Q: What does rev-vdW-DF2 give for Ni_ad on free-standing ML 2H-WSe2 (remark: not checked against measurements)?
A: The binding energy of the free neutral atom to the sheet (positive if bound) is 2.79 eV.

Q: What does hybrid DFT (HSE06) give for an adatom of H on free-standing monolayer MoS2 (2H) under 2% biaxial tension (remark: not checked against measurements)?
A: The binding energy of the free neutral atom to the sheet (positive if bound) is 0.78 eV.

Task: estimate the r2SCAN+rVV10 result for intralayer H interstitial in free-standing monolayer 2H-MoTe2 (remark: not checked against measurements).
Answer: binding energy of the free neutral atom to the sheet (positive if bound) 1.64 eV

Task: estimate the r2SCAN+rVV10 result for Zr_ad on free-standing ML 2H-WS2 (remark: the same atoms are lower as another defect; not checked against measurements).
Answer: binding energy of the free neutral atom to the sheet (positive if bound) 2.24 eV